We ran HSE06 hybrid DFT on interstitial Mo in wurtzite AlN (space group P63mc) and found that its nearest-neighbour Mo–N distance, charge state +3 is 2.04 Å, its nearest-neighbour Mo–N distance, charge state +2 is 2.06 Å, its nearest-neighbour Mo–N distance, charge state +1 is 2.18 Å and its nearest-neighbour Mo–N distance, charge state 0 is 2.20 Å.
We ran r2SCAN meta-GGA on Mo on Al's site in InAl7N8 (space group Cm) (an ordered alloy, on the 4b site with 4 N neighbours at a mean 1.90 Å) (remark: this charge state isn't settled) and found that its nearest-neighbour Mo–N distance, charge state 0 is 2.05 Å and its Mo dopant offset from the lattice site at q = 0 is 0.13 Å.
We ran HSE06 hybrid DFT on Mo on B's site in BN (space group F-43m) and found that its nearest-neighbour Mo–N distance, charge state -1 is 1.87 Å and its Mo dopant offset from the lattice site at q = -1 is 0.15 Å.
When yttrium-site molybdenum in YAl3N4 (space group Cm, No. 8) (alloy with ordered site occupancies) is calculated with r2SCAN meta-GGA (remark: this charge state isn't settled), the nearest-neighbour Mo–N distance, charge state 0 is 1.97 Å and the Mo dopant offset from the lattice site at q = 0 is 0.23 Å.
We ran DD-RSH-CAM on Mo on Al's site in Al7BN8 (space group Cm) (an ordered alloy, on the 4b site with 4 N neighbours at a mean 1.90 Å) and found that its nearest-neighbour Mo–N distance, charge state -3 is 2.12 Å and its Mo dopant offset from the lattice site at q = -3 is 0.34 Å.